Simulation summary

Calculations on a short-circuited RuO₂(100)/Hf₀.₅Zr₀.₅O₂(001)/RuO₂(100) capacitor with a polar Pca2_1 film and O-terminated electrodes (8 cation planes thick, ordered alloy, rutile RuO2 strained to fit the film, abrupt single-domain model, polarization counted from cubic fluorite, with 1/2 O removed and 1/2 F added for each outermost cation at its top interface, polarized away from the top interface, at the interface that the polarization points toward) with r2SCAN+rVV10 (remark: not checked against measurements; the film reconstructed here) yield a distance between the film's outermost cation plane and the first electrode plane of 1.48 Å, a vertical buckling in the electrode's terminating layer at the interface of 0.54 Å, a Bader charge summed over the near half of the electrode, per interface area of -2.37 e/nm², a mean Bader charge on the outermost oxygen atoms of the film of -1.15 e and a maximum vertical offset Δz of the film's O from its outermost cations (positive toward the electrode) of 1.26 Å.
With r2SCAN+rVV10, we obtain for the reaction CoCp(CO)2 → Co(C5H5)(CO)* + CO* (dissociative adsorption) on clean (111) surface of Cu (surface cell area 0.88 nm²) (remark: not checked against measurements; a structure isn't fully relaxed) an adsorption energy before reaction (negative if bound) of -1.33 eV and an energy of the product relative to the separated reactants of -1.54 eV.